formula  system  theory  remark  result
initially bare α-Al2O3(0001), then modified (O replaced by 2 Cl: 2.9 per nm²)  recoil ejection of Cl from the surface, kick along the outward normal to the Cl atom, which has 2 Cl-Al bonds to the surface and lies 0.24 Å below the highest atom, 1.37 nm² cell at 0 K, one trajectory after a recoil of 7.816 eV  r2SCAN molecular dynamics  the fragment may still share charge with the slab where its flight was stopped  kinetic energy of Cl along the surface normal at t = 8.36 fs 6.81 eV; kinetic energy of Cl along the surface normal at t = 17.72 fs 5.22 eV; kinetic energy of Cl along the surface normal at t = 26.6 fs 4.07 eV; kinetic energy of Cl along the surface normal at t = 38.8 fs 3.03 eV; kinetic energy of Cl along the surface normal at t = 52.81 fs 2.37 eV; kinetic energy of Cl along the surface normal at t = 65.7 fs 2.03 eV
initially bare Cu(110), then modified (added Cl: 16.7 per nm²)  recoil ejection of Cl from the surface, kick along the outward normal to the Cl atom, which has 2 Cl-Cu bonds to the surface and lies 2.61 Å below the highest atom, 0.72 nm² cell at 0 K, one trajectory after a recoil of 5.866 eV  r2SCAN molecular dynamics  -  kinetic energy of Cl along the surface normal at t = 77.76 fs 2.09 eV; kinetic energy of Cl along the surface normal at t = 91.66 fs 1.71 eV; kinetic energy of Cl along the surface normal at t = 110.13 fs 1.42 eV; kinetic energy of Cl along the surface normal at t = 130.1 fs 1.23 eV; kinetic energy of Cl along the surface normal at t = 147.74 fs 1.12 eV